{"formula": "Cu2SiS3", "sg": "No. 36", "xc": "PBEsol", "volume [Å³/atom]": 17.1}
{"formula": "FrCsAg2Te2", "sg": "No. 164", "xc": "r2SCAN", "volume [Å³/atom]": 38.5}
{"formula": "Li4TiSnO6", "sg": "No. 12", "xc": "r2SCAN", "volume [Å³/atom]": 9.8}
{"formula": "La2InTe", "sg": "No. 63", "xc": "BEEF-vdW", "volume [Å³/atom]": 34.3}
{"formula": "BeS2", "sg": "No. 205", "xc": "PET-OMat-S (machine-learned potential)", "volume [Å³/atom]": 14.2}
{"formula": "Y3Ir2Pd", "sg": "No. 123", "xc": "BLYP", "volume [Å³/atom]": 21.5}
{"formula": "N", "sg": "No. 20", "case": "under 2 GPa", "xc": "HSE06+D3", "remark": "doubtful: two programs disagree under rVV10", "volume [Å³/atom]": 16.7}
{"formula": "Li2Tl2STe3", "sg": "C2", "case": "+0.5% biaxial strain in the (001) plane", "xc": "MACE-MPA-0 (machine-learned potential)", "volume [Å³/atom]": 31.7}